{"compound": "monoclinic Al2AuHf2", "space_group": "C2/m, monoclinic", "method": "DFT (r2SCAN)", "formation energy per atom [eV atom⁻¹]": -0.51}
{"compound": "triclinic PaTh9O20", "space_group": "P-1, triclinic", "method": "DFT (r2SCAN)", "formation energy per atom [eV atom⁻¹]": -4.15}
{"compound": "cubic DyNaFr2I6", "space_group": "Fm-3m, cubic", "method": "r²SCAN+rVV10", "formation energy per atom [eV atom⁻¹]": -1.67}
{"compound": "orthorhombic Co3Fe", "space_group": "Pnma, orthorhombic", "method": "DFT (r2SCAN)", "formation energy per atom [eV atom⁻¹]": 0.02}
{"compound": "orthorhombic RuNiCoTa", "space_group": "Pmmm, orthorhombic", "method": "DFT (r2SCAN)", "formation energy per atom [eV atom⁻¹]": -0.25}
{"compound": "tetragonal RuLa4", "space_group": "I41/amd, tetragonal", "method": "DFT (r2SCAN)", "formation energy per atom [eV atom⁻¹]": -0.24}
{"compound": "orthorhombic Zn5AuZr6", "space_group": "Immm, orthorhombic", "method": "DFT (r2SCAN)", "formation energy per atom [eV atom⁻¹]": -0.33}
{"compound": "monoclinic MnAgSe2", "space_group": "Pm, monoclinic", "method": "DFT (r2SCAN)", "formation energy per atom [eV atom⁻¹]": -0.50}
{"compound": "monoclinic PuCd2Rb2Te4", "space_group": "C2/m, monoclinic", "method": "r²SCAN+rVV10", "formation energy per atom [eV atom⁻¹]": -1.00}
{"compound": "monoclinic IrBi3S6", "space_group": "P21/m, monoclinic", "method": "r²SCAN+rVV10", "formation energy per atom [eV atom⁻¹]": -0.40}
{"compound": "orthorhombic Rh5YAs2", "space_group": "Immm, orthorhombic", "method": "DFT (r2SCAN)", "formation energy per atom [eV atom⁻¹]": -0.67}
{"compound": "tetragonal Pt5Rh3", "space_group": "I-4m2, tetragonal", "method": "DFT (r2SCAN)", "formation energy per atom [eV atom⁻¹]": -0.02}